PtMnO4 (Cmmm) / DFT-PBE / density of states within about 0.2 eV of the Fermi level: 0.306 states/eV per atom / spin polarisation near the Fermi level: 42.59 % / largest spin moment on one atom: 2.496 μB
TiRuNiPt (P4mm, no. 99) / WC / density of states within about 0.2 eV of the Fermi level: 1.069 states/eV per atom / mean Fermi velocity: 2.136 10⁵ m/s
CrMoN2 (P-3m1), on the lattice of NbMoN2 / DFT-PBEsol / density of states within about 0.2 eV of the Fermi level: 0.806 states/eV per atom / spin polarisation near the Fermi level: 29.44 % / largest spin moment on one atom: 0.999 μB
CuAsF₄ (Cmmm, no. 65), at 8 gigapascals / DFT-r2SCAN / density of states within about 0.2 eV of the Fermi level: 0.433 states/eV per atom / spin polarisation near the Fermi level: -67.22 % / largest spin moment on one atom: 0.225 μB
Si₄C₃Ge (Cm, no. 8), uniaxial strain ∥ [001]: -2% / optB88-vdW / density of states within about 0.2 eV of the Fermi level: 0.106 states/eV per atom
Au₂Ag (P6₃/mmc, no. 194) / DFT-PBE / density of states within about 0.2 eV of the Fermi level: 0.252 states/eV per atom
TaGeSi (I4mm, no. 107), +1.5% biaxial strain parallel to (001) / DFT-PBEsol / density of states within about 0.2 eV of the Fermi level: 0.286 states/eV per atom / mean Fermi velocity: 7.636 10⁵ m/s / energy relative to the unstrained cell: 7.354 meV/atom / mean in-plane stress, positive in tension: 5.295 GPa
Ag3Bi (Pm-3m) / rSCAN / density of states within about 0.2 eV of the Fermi level: 0.280 states/eV per atom / mean Fermi velocity: 11.35 10⁵ m/s
Te (Pm-3m, no. 221), shear strain of +1.5% between the [110] and [001] directions / r²SCAN+D3(BJ) (remark: doubtful: the differences between the cells may be largely numerical noise or rounding) / density of states within about 0.2 eV of the Fermi level: 0.549 states/eV per atom
Y₄Pd₄AlBi (P4/m, no. 83), uniaxial strain ∥ [100]: +1.5% / AM05 / density of states within about 0.2 eV of the Fermi level: 0.584 states/eV per atom
YAl2 (Fd-3m) / LAK / density of states within about 0.2 eV of the Fermi level: 0.514 states/eV per atom
Ni2GeSi (Pmn21) / DFT (LDA) / density of states within about 0.2 eV of the Fermi level: 0.247 states/eV per atom
InAlPI (P4mm, no. 99) / DFT (LDA) / density of states within about 0.2 eV of the Fermi level: 0.329 states/eV per atom / mean Fermi velocity: 6.310 10⁵ m/s
Pb₄C₃Ge (P3m1, no. 156) / DFT (LDA) / density of states within about 0.2 eV of the Fermi level: 0.320 states/eV per atom
Cu₆SnSb (Pmm2, no. 25), +3% [001] uniaxial strain, lateral dimensions fixed / BLYP (remark: doubtful: it relaxed to a cell whose proportions differ from the given one's by over 8%) / density of states within about 0.2 eV of the Fermi level: 0.313 states/eV per atom / energy relative to the unstrained cell: 2.852 meV/atom / uniaxial stress, positive in tension: 1.830 GPa
Ni₂In₃ (C2/m, no. 12), at 0.5 gigapascals / vdW-DF-C09 / density of states within about 0.2 eV of the Fermi level: 0.529 states/eV per atom
B₄N₃As (Pmm2, no. 25) / DFT (LDA) / density of states within about 0.2 eV of the Fermi level: 0.058 states/eV per atom
Au₄PbSiP₂Bi₂ (Amm2, no. 38) / DFT (LDA) / density of states within about 0.2 eV of the Fermi level: 0.357 states/eV per atom
PtFeCoNi (Pmm2), on the lattice of MnFeCoNi / DFT-PBEsol / density of states within about 0.2 eV of the Fermi level: 1.246 states/eV per atom / mean Fermi velocity: 2.666 10⁵ m/s / spin polarisation near the Fermi level: -22.23 % / largest spin moment on one atom: 2.304 μB / Drude plasma energy (mean over directions): 6.180 eV / resistivity times mean free path, ρλ (mean over directions): 5.540 10⁻¹⁶ Ω m²
BiVSe₄ (Cmmm, no. 65) / DFT-PBEsol / density of states within about 0.2 eV of the Fermi level: 0.739 states/eV per atom / spin polarisation near the Fermi level: 39.42 % / largest spin moment on one atom: 0.968 μB
Sr₂RuNbO₆ (I4/m, no. 87), -1.5% biaxial strain parallel to (001) / DFT-PBEsol / density of states within about 0.2 eV of the Fermi level: 0.326 states/eV per atom / spin polarisation near the Fermi level: -73.79 % / largest spin moment on one atom: 0.749 μB / energy relative to the unstrained cell: 6.699 meV/atom / mean in-plane stress, positive in tension: -5.393 GPa
MoWCrN₃ (P3m1, no. 156) / DFT-PBEsol / density of states within about 0.2 eV of the Fermi level: 0.662 states/eV per atom
Cu₃CSe (Amm2, no. 38) / WC / density of states within about 0.2 eV of the Fermi level: 0.492 states/eV per atom
InAl5 (C2/m), +3% uniaxial strain along [001] / DFT-PBE / density of states within about 0.2 eV of the Fermi level: 0.417 states/eV per atom / energy relative to the unstrained cell: 1.311 meV/atom / uniaxial stress, positive in tension: 0.355 GPa
Si₅Ge₂Sn₃ (R3m, no. 160), -4.5% biaxial strain parallel to (0001) / DFT-r2SCAN / density of states within about 0.2 eV of the Fermi level: 0.262 states/eV per atom
delta-HfN / DFT-PBEsol / density of states within about 0.2 eV of the Fermi level: 0.302 states/eV per atom / mean Fermi velocity: 10.99 10⁵ m/s / shear modulus (Hill average): 170.6 GPa / Young's modulus (Hill average): 428.6 GPa / elastic constant C11: 654.6 GPa / elastic constant C12: 111.8 GPa [experimental value: shear modulus 202 GPa (cubic), Young's modulus 498 GPa (rock salt, orientation average from single-crystal elastic constants), C11 679 GPa (rock salt), C12 119 GPa (rock salt)]
Co₃Si₂ (P-6m2, no. 187) / WC / density of states within about 0.2 eV of the Fermi level: 0.901 states/eV per atom / spin polarisation near the Fermi level: -28.77 % / largest spin moment on one atom: 0.614 μB
NbCrSe₂ (P-6m2, no. 187), +1% biaxial strain parallel to (10-10) / RPBE (remark: not the ground state) / density of states within about 0.2 eV of the Fermi level: 0.397 states/eV per atom / mean Fermi velocity: 3.394 10⁵ m/s / spin polarisation near the Fermi level: 37.03 % / largest spin moment on one atom: 3.733 μB
ZnB₄Ge (Pmmm, no. 47), at 3 gigapascals / DFT-PBE / density of states within about 0.2 eV of the Fermi level: 0.201 states/eV per atom
ZrSe (Fm-3m, no. 225), fixed TbSe cell / PBEsol+SOC / density of states within about 0.2 eV of the Fermi level: 1.012 states/eV per atom / mean Fermi velocity: 5.582 10⁵ m/s
PtZn₂ (Fm-3m, no. 225) / DFT (LDA) / density of states within about 0.2 eV of the Fermi level: 0.291 states/eV per atom / mean Fermi velocity: 10.36 10⁵ m/s
TaWS₄, 2D sheet, uniaxial strain εyy = -1.5%, y in-plane and ⊥ shortest lattice vector / DFT-PBEsol / density of states within about 0.2 eV of the Fermi level: 0.419 states/eV per atom / energy relative to the unstrained cell: 2.888 meV/atom / uniaxial stress, positive in tension: -1.929 N/m